Simulation summary

At the the study of adsorption in BEEF-vdW (on RPBE's structures) level, a G-phase Sc6Co16Si7(100) slab shows a BEEF-vdW error estimate for E_ads(O) of 0.55 eV, a BEEF-vdW error estimate for E_ads(N) of 0.46 eV and a spread of the difference between the N* and O* binding energies across the BEEF-vdW ensemble of 0.27 eV.
According to the study of adsorption in BEEF-vdW (on RPBE's structures), an Ir2Pt(0001) slab in #164 has a BEEF-vdW error estimate for E_ads(O) of 0.17 eV, a BEEF-vdW uncertainty in the adsorption energy of CO of 0.12 eV and a σ_BEEF-vdW(ΔE_ads(O) − ΔE_ads(CO)) of 0.21 eV.
According to the study of adsorption in BEEF-vdW (on RPBE's structures), a TaPd2(001) slab in #71 has a BEEF-vdW error estimate for E_ads(O) of 0.20 eV.
At the the study of adsorption in BEEF-vdW (on RPBE's structures) level, a Fe6CoGe(0001) slab in #166 shows a BEEF-vdW error estimate for E_ads(O) of 0.23 eV.
At the the study of adsorption in BEEF-vdW (on RPBE's structures) level, a PtTe(0001) slab in #166 shows a BEEF-vdW error estimate for E_ads(O) of 0.12 eV, a BEEF-vdW uncertainty in the adsorption energy of OOH of 0.30 eV and a σ_BEEF-vdW(ΔE_ads(O) − ΔE_ads(OOH)) of 0.20 eV.
According to the study of adsorption in BEEF-vdW (on RPBE's structures), a KAg2(10-10) slab in #194 has a BEEF-vdW error estimate for E_ads(O) of 0.26 eV, a BEEF-vdW uncertainty in the adsorption energy of OOH of 0.29 eV and a σ_BEEF-vdW(ΔE_ads(O) − ΔE_ads(OOH)) of 0.24 eV.
According to the study of adsorption in BEEF-vdW (on RPBE's structures), an alpha′-FeCo(110) slab has a BEEF-vdW error estimate for E_ads(O) of 0.22 eV.
According to the study of adsorption in BEEF-vdW (on RPBE's structures), a Ti4NiAg(001) slab in #123 has a BEEF-vdW error estimate for E_ads(O) of 0.31 eV.